Simulation summary

Formula  Space group  Case  Method  Remark  Result
amorphous In-Ga-Zn-O (In:Ga:Zn = 3:1:2)  -  In atom (bonded to 6 O; 3.06 Å from the defect) at interstitial H (charge +1; as a hydroxyl; nearest metals In at 2.6 Å, In at 2.6 Å, In at 2.7 Å, Ga at 2.8 Å and Ga at 2.9 Å)  LAK on r²SCAN geometries  such values missed their lab check, which had only other elements; a learned potential made the glass  quadrupole coupling C_Q of ¹¹⁵In -67 MHz
clean Rh(111)  -  reaction F* + H* → HF (ligand's removal by adsorbed hydrogen; following HF → F* + H*), periodic surface cell, 0.99 nm²  r²SCAN+rVV10  not checked against measurements; r2SCAN+rVV10's magnetism here may be an artefact  activation barrier 0.96 eV; reverse barrier (from the adsorbed products) 0.55 eV
gaseous RhCp(C2Me2)(CO)⁻  -  doublet, rearranged, anion of: (2-butyne)(carbonyl)(cyclopentadienyl)rhodium  ωB97X-D3(BJ)  -  shortest Rh-C distance 1.874 Å
clean Cu(111) surface versus an a-SiO₂ surface with 4.1 OH groups per nm²  -  initial uptake of RuO4 after the inhibitor pyrrole (100 Pa; a full layer wherever it stays), precursor pressure of 10 Pa  transition-state theory on optB88-vdW//r²SCAN+rVV10 (no better than guessing on published processes)  r2SCAN+rVV10 missed its lab check on sticking probabilities; first steps on ideal surfaces, not a film's selectivity; one patch of a glass that a learned potential made; the limits are for a further step that takes 1 s or no time; the slab has a lower form; this approach missed its lab check on selectivity; uptake on Cu(111) is rough; uptake on SiO2 is rough  lower limit of log10 of the uptake rate on Cu(111) over that on SiO2 (150 °C) 10.1; lower limit of log10 of the uptake rate on Cu(111) over that on SiO2 (250 °C) 9.0; lower limit of log10 of the uptake rate on Cu(111) over that on SiO2 (350 °C) 8.2; upper limit of log10 of the uptake rate on Cu(111) over that on SiO2 (150 °C) 22.2; upper limit of log10 of the uptake rate on Cu(111) over that on SiO2 (250 °C) 21.1; upper limit of log10 of the uptake rate on Cu(111) over that on SiO2 (350 °C) 20.3
amorphous In-Ga oxide (In:Ga = 1:1)  -  O atom (bonded to 3 In and 1 Ga at 1.93 to 2.55 Å), defect-free, quenched sample 1  HSE06 on r²SCAN geometries  such values missed their lab check; a learned potential made the glass  quadrupole coupling C_Q of ¹⁷O 2.77 MHz
vacancy-compensated Y-doped Pca2₁ ZrO₂, Y on 6.25% of cation sites and vacancies on 1.56% of O sites  -  Zr₃₀Y₂O₆₃ SQS (one configuration), (111) film strained biaxially by -3%, collective polarization reversal, o-t-o path  r²SCAN  not checked against measurements  switching barrier 18.1 meV per formula unit; energy of the reversed state relative to the start, with the dopants left in place 15.0 meV per formula unit; spontaneous polarization (half the charge switched along c) 47.5 μC/cm²
clean (110) surface of NiAl  -  Si atom (bonded to H and 3 C) of intact adsorbed SiHMe3, surface concentration Γ = 1.08 nm⁻²  r²SCAN ΔSCF on r²SCAN+rVV10 geometries  not checked against measurements  core-level Si 2p3/2 binding-energy shift (relative to Si bonded to H and 3 C in gaseous SiHMe3, after adding the adsorbate-free surface's work function) -0.96 eV; initial-state part of the Si 2p3/2 shift (relative to Si bonded to H and 3 C in gaseous SiHMe3, after adding the adsorbate-free surface's work function) 1.55 eV; final-state (screening) part of the Si 2p3/2 shift (relative to Si bonded to H and 3 C in gaseous SiHMe3, after adding the adsorbate-free surface's work function) -2.51 eV
zinc-blende gallium(III) arsenide  F4̄3m, No. 216  carbon-vacancy pair (CAs–VAs), charge state 0  r²SCAN  -  Bader charge of Ga (one atom 1.6 Å from the defect's centre) 0.79 e; Bader charge of Ga (one atom 2.8 Å from the defect's centre) 0.82 e; Bader charge of Ga (one atom 2.9 Å from the defect's centre) 0.83 e; Bader charge of Ga (one atom 3.0 Å from the defect's centre) 0.43 e; Bader charge of As (one atom 3.2 Å from the defect's centre) -0.65 e; Bader charge of Ga (one atom 3.5 Å from the defect's centre) 0.59 e
adsorbed CF₃C(O)O on Ir(211)  -  -  rev-vdW-DF2  this method missed its lab check  formation energy (against H2O(g), CH4(g), HF(g) and H2(g)) 3.09 eV
clean W(110)  -  tetrakis(tert-butoxo)hafnium adsorbed on a full inhibitor layer of acetylacetone (enol) (bound by Hacac → C5H7O2* + ½ H2; 2.7 per nm²), less one molecule per cell,, lateral cell area 1.48 nm², under 10 Pa of gas  transition-state theory on r²SCAN+rVV10  not checked against measurements; with estimated vibrations  log10 of the equilibrium fractional coverage by the intact molecule, ignoring reactions (250 °C) -7.5
Pd at the coincidence interface of Cu(111) with Ru(0001)  -  substituting on the most open Cu site, one solute atom per 0.72 nm², matched at 13:12 surface cells, rotated by 16.1°, Ru strained by -2.7% and -2.7%  r²SCAN  not checked against measurements; an idealized interface, with no sites tried inside the Ru  segregation energy from a substitutional site in bulk Cu (negative if bound) 0.08 eV
bilayer of WSSe (S-W-Se from the bottom) on MoSSe (Se-Mo-S from the bottom) in AbA CaC stacking  -  stacking listed bottom to top, anions in uppercase, layers strained to a common in-plane lattice constant  LDA  not checked against measurements  valence band maximum relative to the vacuum above -4.636 eV; conduction band minimum relative to the vacuum above -3.764 eV
3C-silicon carbide  F4̄3m, No. 216  sodium at an interstitial site (Naᵢ), Δμi = 0 for all elements, relative to the elemental phases  r²SCAN with HSE06 band edges  a lower state may be missing; not checked against measurements  formation energy with Fermi level in mid gap 6.32 eV; most stable charge with Fermi level in mid gap 1 e
a single Ir adatom at an A step (with a square microfacet) of Ru(0001)  -  -  transition-state theory on PBEsol  the same calculation in r2SCAN+rVV10 missed its lab check on barriers  rate per path of hopping on the terrace (25 °C) 20 s⁻¹; rate per path of hopping on the terrace (100 °C) 3500 s⁻¹; rate per path of hopping on the terrace (250 °C) 1.2e+06 s⁻¹; rate per path of hopping on the terrace (400 °C) 3.2e+07 s⁻¹
H-precovered GaN(0001), reaction site excepted  -  reaction GaH(g) + NH2* → NH(GaH2)* (insertion in a surface bond) at a surface Ga atom, H coverage of 3/4 monolayer, adjacent Ga-H group, surface supercell of 1.05 nm²  r²SCAN+rVV10  the surface rearranged as it relaxed  zero-point correction to the activation barrier (from the adsorbed state) -0.18 eV; zero-point correction to the transition-state energy (relative to the separated reactants) -0.06 eV; zero-point correction to the adsorption energy before reaction 0.13 eV; zero-point correction to the reaction energy (from the separated reactants to the product) -0.02 eV
amorphous In-Ga-Zn-O (In:Ga:Zn = 1:1:2)  -  10 O atoms (those within 4 Å of the defect) at an O vacancy (charge 0; the missing O was bonded to 2 In and 1 Ga; nearest metals In at 2.0 Å, In at 2.4 Å, Ga at 2.6 Å, Zn at 3.1 Å and In at 3.8 Å)  r²SCAN  not checked against measurements; a learned potential made the glass  mean initial-state O 1s binding-energy shift (relative to the same atoms without the defect) 0.08 eV
gas-phase reaction Hf(N(CH3)2)4 → Hf(N(CH3)2)3 + N(CH3)2  -  -  a collision-limit estimate on r²SCAN-D4//PBE0-D3(BJ) with Lindemann falloff  not checked against measurements  log10 of an upper bound on the rate constant in s⁻¹ (300 °C, in 100 Pa of N2) -13.4
Cu₂Al₃  P3̄m1, No. 164  -  rev-vdW-DF2  not checked against measurements  harmonic free energy of formation at 200 °C -0.164 eV/atom; harmonic free energy of formation at 300 °C -0.163 eV/atom; harmonic free energy of formation at 400 °C -0.162 eV/atom
CsCl-type RuGa  -  -  r²SCAN  not checked against measurements  ballistic conductance per area (across the (001) plane) 1.23 ×10¹⁵ S/m²; ballistic conductance per area (across the (110) plane) 1.30 ×10¹⁵ S/m²; ballistic conductance per area (across the (111) plane) 1.31 ×10¹⁵ S/m²; ballistic conductance per area (mean over all planes) 1.29 ×10¹⁵ S/m²
wurtzite AlN  P63mc  Y on Al's site next to a vacancy of Al, in the lowest form on its migration path  HSE  a rival form or path lies close; not checked against measurements  relaxation volume (charge -3, Fermi level at the valence band top) 17.2 Å³; relaxation volume (charge -3, Fermi level at the conduction band bottom) -3.8 Å³
α-Si3N4  P31c  interstitial Al  r²SCAN with HSE06 band edges  a lower state may be missing; the guest may have taken a host atom's site; such peaks were too low in GaN  emission peak if radiative (hole capture at charge 0) 2.56 eV
diamond cubic silicon  -  germanium-carbon pair (Ge_Si–Cᵢ), charge +1, spin 1/2, about Cs symmetry, nucleus: Si with 4 Si at 2.34 to 2.36 Å, 3.28 Å from the atom with the most spin, mean of 2 alike  HSE  sensitive to the k-mesh; rough, as it's sensitive to the k-mesh; the isotropic part lacks core polarization  principal ²⁹Si hyperfine value (smallest in size) -21.6 MHz; principal ²⁹Si hyperfine value (middle in size) -22.3 MHz; principal ²⁹Si hyperfine value (largest in size) -37.0 MHz
gas-phase reaction Co(CH₂CHCH₂)(CO)₃ + HCOOH → Co(HCOO)(CO)₃ + CH₃CHCH₂  -  -  transition-state theory with Eckart tunneling on PW6B95-D3(BJ)//ωB97X-D3(BJ)  the same calculation in ωB97M-V missed its lab check on rates; needs a change of spin, so may be far slower  log10 of the rate constant in cm³ molecule⁻¹ s⁻¹ (100 °C, triplet path, high-pressure limit) -22.3; log10 of the rate constant in cm³ molecule⁻¹ s⁻¹ (200 °C, triplet path, high-pressure limit) -20.3; log10 of the rate constant in cm³ molecule⁻¹ s⁻¹ (300 °C, triplet path, high-pressure limit) -18.9; log10 of the rate constant in cm³ molecule⁻¹ s⁻¹ (400 °C, triplet path, high-pressure limit) -17.9
gas-phase reaction SnMe3(OEt) → SnHMe3 + MeCHO  -  -  transition-state theory on r²SCAN-D4//PBE0-D3(BJ)  not checked against measurements  log10 of the high-pressure rate constant in s⁻¹ (200 °C) -7.7; log10 of the high-pressure rate constant in s⁻¹ (300 °C) -4.0; log10 of the high-pressure rate constant in s⁻¹ (400 °C) -1.4
anatase (titania)  -  titanium-site zirconium (ZrTi)  HSE  this charge state isn't settled  distance from the Zr atom to its nearest neighbour, O (charge +2) 1.97 Å; displacement of the Zr atom from the lattice site (charge +2) 0.07 Å; distance from the Zr atom to its nearest neighbour, O (charge 0) 2.03 Å; displacement of the Zr atom from the lattice site (charge 0) 0.00 Å
NH₃-induced Ge-Ge bond breaking in GeH₂(GeH₃)-GeH₃ (a germanium cluster model) in water  -  with 3 extra water molecules treated explicitly, 1 mol L⁻¹ etchant, direct pathway involving no adduct  B3LYP-D4/C-PCM  this method missed its lab check; ωB97M-V's barriers for Ge and SiGe are far above those from measured etch rates  Gibbs energy rise at 25 °C (between the two points that set ωB97M-V's barrier) 158.0 kJ/mol
a free-standing (101) film of 8 cation layers cut from polar orthorhombic (Pca21) HfO2  -  polar axis c, with 5 H2O taken up on each face per 36 Å² cell  LDA on r²SCAN+rVV10 geometries  not checked against measurements; includes the effect of the field from its faces' net charge; it may have no barrier to the lower form; only metastable  excess energy per surface area (mean of both faces, relative to the crystal and free H2O at 0 K) -1.216 J/m²; energy relative to the bulk monoclinic (P21/c) phase and free H2O at 0 K -296.6 meV per cation
cleavage of iodine from surface-bound SiI₄, with SiI₃ and I both staying adsorbed, on NbSi₂(101̄2) terminated by silicon  -  -  harmonic transition-state theory on optB88-vdW//rev-vdW-DF2  the same calculation in rev-vdW-DF2 missed its lab check on barriers; it probably has a faster way to split  log10 of the forward rate constant in s⁻¹ (200 °C) 11.2; log10 of the forward rate constant in s⁻¹ (300 °C) 11.4; log10 of the forward rate constant in s⁻¹ (400 °C) 11.6; log10 of the backward rate constant in s⁻¹ (300 °C, per site at unit coverages) -2.5; log10 of the reaction probability per collision from the gas (300 °C) 0.0
cubic BAs  F-43m  interstitial Cu, charge +1, no free-carrier scattering  PBEsol (partly with r²SCAN force constants) + T-matrix and Boltzmann transport  the same calculation in r2SCAN missed its lab check on dopants that give free carriers  lattice thermal conductivity at 300 K (1e17 defects/cm³) 1230 W/(m K); lattice thermal conductivity at 300 K (1e18 defects/cm³) 1070 W/(m K); lattice thermal conductivity at 300 K (1e19 defects/cm³) 527 W/(m K); lattice thermal conductivity at 300 K (1e20 defects/cm³) 151 W/(m K); lattice thermal conductivity at 300 K (1e21 defects/cm³) 54.4 W/(m K)
clean Ge(100)-p(2×2) with buckled dimers  -  reaction PH3 → PH2* + H*, simulation cell cross-section 1.28 nm²  HSE06-D3(BJ)//r²SCAN+rVV10  not checked against measurements  reaction energy (from the separated reactants to the adsorbed products) -1.39 eV
HfF₄ (100)  -  reaction Hf* + F* + HNMe2(g) → Hf(NMe2)* + HF(g) at a top Hf atom (originally bonded to 6 F), 1.52 nm^2 surface supercell  r²SCAN+rVV10  not checked against measurements  reaction energy of the ligand's uptake 0.68 eV
amorphous SiO2 with 4.1 OH per nm²  -  reaction O-[C3H9Si]* + RuCp2 → O-Ru(C5H5)* + [C3H9Si]C5H5 (RuCp2 = bis(cyclopentadienyl)ruthenium) at a full inhibitor layer of (dimethylamino)trimethylsilane (bound by SiMe3(NMe2) + H* → SiC3H9* + C2H7N; 2.8 per nm²), 1.45 nm² cell, gas at 10 Pa  transition-state theory on r²SCAN+rVV10  not checked against measurements; a higher saddle may lie on the way; one patch of a glass that a learned potential made; the slab has a lower form; with estimated vibrations  log10 of the prefactor of the reaction from the adsorbed state in s⁻¹ (250 °C) 11.6; log10 of the rate constant of the reaction from the adsorbed state in s⁻¹ (250 °C) -27.1